GGA-PBEsol gives interphase-boundary diffusion of Zn along coincidence-matched Cu(111)/N-terminated WC-prototype TaN(0001) (4:3 coincidence cell, rotation angle 30°, TaN strained by -0.6% and -0.6%) (remark: the same calculation in r2SCAN missed its lab check; an idealized interface) a migration energy of the Zn–vacancy pair on Cu sites along [-101] of 0.59 eV and a migration energy of the Zn–vacancy pair on Cu sites along [1-21] of 0.59 eV.